A tin atom occupying an aluminum lattice site in YAl3N4 (space group Cm) (an ordered alloy, on the 2a site with 4 N neighbours at a mean 1.96 Å) was studied in DFT-HSE06 (remark: the host's gap may be too narrow; this method missed its lab check), where its transition level above valence band (+1/-1) equals 2.80 eV and its transition level below conduction band (+1/-1) equals 0.94 eV.
Within r²SCAN with HSE06 band edges, an iodine atom occupying an arsenic lattice site in aluminum arsenide (remark: a charge may not be stable) is found to have a transition level above valence band (+2/+1) of 1.64 eV, a transition level below conduction band (+2/+1) of 0.45 eV, a transition level above valence band (+1/0) of 1.82 eV and a transition level below conduction band (+1/0) of 0.27 eV.
A copper atom occupying a barium lattice site in rhombohedral BTO was studied in r²SCAN with HSE06 band edges (remark: less sure for a partly filled d or f shell; the host's gap is unsure; this method missed its lab check), where its transition level above valence band (+1/0) equals 1.57 eV, its transition level below conduction band (+1/0) equals 2.39 eV, its transition level above valence band (0/-1) equals 2.64 eV and its transition level below conduction band (0/-1) equals 1.32 eV.
An arsenic atom occupying an oxygen lattice site in α-aluminum oxide (in its lowest form at each charge) was studied in DFT-r2SCAN (remark: not checked against measurements), where its transition level above valence band (0/-1) equals 3.92 eV, its pressure coefficient of the transition level's height above the valence band (0/-1) equals 19 meV/GPa and its pressure coefficient of the transition level's depth below the conduction band (0/-1) equals 31 meV/GPa.
Within DFT-r2SCAN, a complex of a fluorine atom occupying an oxygen lattice site and a hydrogen interstitial in alpha-quartz silicon dioxide (in its lowest form at each charge) (remark: the pair may not be bound; not checked against measurements) is found to have a transition level above valence band (+2/0) of 2.08 eV, a pressure coefficient of the transition level's height above the valence band (+2/0) of 101 meV/GPa and a pressure coefficient of the transition level's depth below the conduction band (+2/0) of -8 meV/GPa.
A silicon interstitial in aluminum nitride was studied in G0W0 from r²SCAN + r²SCAN relaxation energies (remark: a lower state may be missing; the guest may have taken a host atom's site; an unsure finite-size correction; the host's gap may be too narrow; not converged with the cell's size; not checked against measurements), where its transition level above valence band (+4/+2) equals 2.47 eV.
Within DD-RSH-CAM, a substitutional nitrogen impurity in germanium (remark: an unsure finite-size correction; spin-orbit coupling matters here, and is left out; may be too deep; a less sure level; this method missed its lab check) is found to have a transition level above valence band (0/-1) of 0.14 eV and a transition level below conduction band (0/-1) of 0.57 eV.
Within DD-RSH-CAM, a carbon atom occupying an oxygen lattice site in B-niobium(V) oxide (on the 8f site with 2 Nb neighbours at a mean 1.94 Å) is found to have a transition level above valence band (+1/-2) of 3.95 eV and a transition level below conduction band (+1/-2) of 1.02 eV.
Within DFT-r2SCAN, a complex of a vacancy on the oxygen sublattice and a vacancy on the oxygen sublattice in ordered Hf0.5Zr0.5O2 (space group Pc) (an ordered alloy, in its lowest form at each charge) (remark: its two charges lie on unlike sites or axes; not checked against measurements) is found to have a transition level above valence band (+2/+1) of 3.01 eV, a pressure coefficient of the transition level's height above the valence band (+2/+1) of -6 meV/GPa and a pressure coefficient of the transition level's depth below the conduction band (+2/+1) of 19 meV/GPa.
Within rev-vdW-DF2, Au_Se in free-standing monolayer 1T-PtSe2 (remark: such values missed their lab check) is found to have a transition level above valence band (+1/0) of 0.72 eV, a transition level below conduction band (+1/0) of 0.58 eV, a transition level relative to the vacuum level (+1/0) of -5.14 eV, a transition level above valence band (0/-1) of 1.45 eV, a transition level below conduction band (0/-1) of -0.15 eV and a transition level relative to the vacuum level (0/-1) of -4.41 eV.
Within DD-r²SCAN, Au on Si's site in diamond cubic Si (space group Fd-3m) (in its lowest form at each charge) (remark: the spin is unsure) is found to have a transition level above valence band (+1/0) of 0.30 eV, a pressure coefficient of the transition level's height above the valence band (+1/0) of 0 meV/GPa and a pressure coefficient of the transition level's depth below the conduction band (+1/0) of -17 meV/GPa. Experimentally, Si (Fd-3m) has a defect level above the valence band of 0.35 eV (for Au, deep donor).
Mn on Zr's site in free-standing monolayer 1T-ZrSe2 was studied in DFT-HSE06 (remark: such values missed their lab check), where its transition level above valence band (0/-1) equals 0.40 eV, its transition level below conduction band (0/-1) equals 0.80 eV, its transition level relative to the vacuum level (0/-1) equals -5.78 eV, its transition level above valence band (-1/-2) equals 0.89 eV, its transition level below conduction band (-1/-2) equals 0.32 eV and its transition level relative to the vacuum level (-1/-2) equals -5.29 eV.
Br on C's site in 4H-SiC (space group P63mc) (on the 2b site with 4 Si neighbours at a mean 1.88 Å) was studied in DD-RSH-CAM, where its transition level above valence band (+3/+2) equals 1.90 eV, its transition level below conduction band (+3/+2) equals 1.44 eV, its transition level above valence band (0/-1) equals 2.90 eV and its transition level below conduction band (0/-1) equals 0.44 eV.
Within DFT-HSE06, a hydrogen atom occupying an arsenic lattice site in CuAu-I Ga0.5Al0.5As (an ordered alloy) is found to have a transition level above valence band (+2/0) of 0.71 eV, a transition level below conduction band (+2/0) of 1.13 eV, a transition level above valence band (0/-2) of 1.35 eV and a transition level below conduction band (0/-2) of 0.50 eV.
Within DFT-r2SCAN, Ru interstitial in hydrogenated amorphous silicon nitride (a-SiN:H, 20 at.% H) (mean over cells' lowest sites) (remark: not checked against measurements; the glass is a bond-switching model) is found to have a transition level above valence band (+2/+1) of 0.83 eV, a transition level above valence band (+1/0) of 1.25 eV and a transition level above valence band (0/-1) of 2.44 eV.
the N_O defect in amorphous InGaZnO4 with a low mass density of 5.24 g cm⁻³ (at an O site originally bonded to Zn at 2.02 Å, Zn at 2.04 Å, In at 2.22 Å, In at 2.23 Å) was studied in DFT-HSE06 (remark: a learned potential made the glass; not checked against measurements, and a related check on crystals missed; one site in one model; includes a lasting rearrangement of the glass), where its transition level above valence band (+1/-1) equals 1.57 eV.
A tantalum interstitial in 2H-tungsten diselenide (space group P63/mmc) was studied in DFT-HSE06 (remark: a lower state may be missing; spin-orbit coupling matters here, and is left out; less sure for a partly filled d or f shell; this method missed its lab check), where its transition level above valence band (+2/0) equals 1.11 eV and its transition level below conduction band (+2/0) equals 0.40 eV.
W-site Ag in free-standing 2H-WS2 single layer was studied in r²SCAN+rVV10 (remark: such values missed their lab check), where its transition level above valence band (-1/-2) equals 2.41 eV, its transition level below conduction band (-1/-2) equals -0.43 eV and its transition level relative to the vacuum level (-1/-2) equals -3.55 eV.
A complex of a vacancy on the arsenic sublattice and a vacancy on the boron sublattice in cubic boron arsenide (space group F-43m) (in its lowest form at each charge) was studied in DFT-HSE06 (remark: not checked against measurements), where its transition level above valence band (+1/0) equals 0.11 eV, its pressure coefficient of the transition level's height above the valence band (+1/0) equals -43 meV/GPa and its pressure coefficient of the transition level's depth below the conduction band (+1/0) equals 36 meV/GPa.
Within DD-r²SCAN, an aluminum atom occupying an indium lattice site in bixbyite indium(III) oxide (on the In site with 6 O neighbours at a mean 2.19 Å, net spin 1 μB at charge +1 and 0 μB at charge 0, in a metastable form at charge 0) is found to have a transition level above valence band (+1/0) of 1.08 eV and a transition level below conduction band (+1/0) of 2.44 eV.
Within r²SCAN+rVV10 with HSE06 band edges + a hydrogenic model with r²SCAN's band mass, a sodium interstitial in arsenic selenide (space group C2/m) (remark: a lower state may be missing; this method missed its lab check) is found to have a transition level above valence band (+1/0) of 1.06 eV and a transition level below conduction band (+1/0) of 0.00 eV.
Within DFT-r2SCAN, an osmium atom occupying a silicon lattice site in beta-silicon nitride (net spin 1 μB at charge -1 and 0 μB at charge -2, in a metastable form at charge -1) (remark: one charge is never the lowest (negative U); the spin is unsure; this method missed its lab check) is found to have a transition level above valence band (-1/-2) of 1.53 eV and a transition level below conduction band (-1/-2) of 3.46 eV.
Within r²SCAN+rVV10 + spin-orbit coupling, WSi2N4 (monolayer, freestanding) with W in place of one inner N atom (remark: such values missed their lab check) is found to have a transition level above valence band (-1/-2) of 2.81 eV, a transition level below conduction band (-1/-2) of -0.58 eV and a transition level relative to the vacuum level (-1/-2) of -2.40 eV.
substitutional defect S_O in an unsupported SnO sheet one monolayer thick was studied in dielectric-dependent range-separated hybrid r²SCAN (remark: the defect holds the carrier little better than the perfect sheet does; the same atoms are lower as another defect; such values missed their lab check), where its transition level above valence band (+2/+1) equals 0.35 eV, its transition level below conduction band (+2/+1) equals 5.27 eV and its transition level relative to the vacuum level (+2/+1) equals -6.70 eV.